Simulation summary

Q: What does r²SCAN ΔSCF on r²SCAN+rVV10 geometries give for a surface Ga atom (bonded to 3 N, and to Cl of the adsorbate; 0.2 Å below the adsorbate-free surface's top heavy atom; one of 2 alike) beside reacted SiCl4 (split into Cl3Si (on Ga and N) and Cl (on Ga)) on bare GaN(10-10) (coverage 1.01 per nm²) (remark: its lab check passed, but had no case like this; its calibration, in a metal, may not carry over; other products may be lower)?
A: The Ga 2p3/2 binding energy (referenced to the vacuum level of the adsorbate-free surface, calibrated to one measured line) is 1121.99 eV.

Q: What does LAK ΔSCF on r²SCAN geometries give for a Zn atom (neighbours O at 1.92, 1.92 and 2.06 Å; H at 1.72 Å; nearest metal In at 2.80 Å; 1.72 Å from the defect) at an O vacancy with one H 2.2 Å away (charge -1; as H on metal; the missing O was bonded to 2 In and 1 Ga; the metals nearest to the vacant site are In at 1.4 Å, In at 1.9 Å, Ga at 2.9 Å, Zn at 3.0 Å and Ga at 3.1 Å) in low-density amorphous structure of InGaZnO4 at 5.53 grams per cubic centimetre (remark: not checked against measurements; a learned potential made the glass; it may ionize in a larger cell; metals trap two of the electrons, and in HSE06 such forms are almost never as stable as charge +1; without the cell's charged background, about 0.2 eV higher per unit of positive charge)?
A: The ΔBE(Zn 2p) relative to the Zn mean in the defect-free film is -0.33 eV.